Computed values

formula; symmetry; case; theory; result
orthorhombic intermetallic Ti2Ag; #69; -; HSE06 hybrid DFT; density of states within about 0.4 eV of the Fermi level 0.454 states/eV per atom
cubic manganese iridium germanide (MnIr2Ge); #225; at the lattice parameters of ZnIr2Ge; LDA (VWN); magnetic moment 1.19 μB per atom